First-principles data

Q: What does r2SCAN meta-GGA give for cubic Nb₆AlSn [Pm3̄]?
A: The density of states within about 0.2 eV of the Fermi energy is 1.361 states/eV per atom.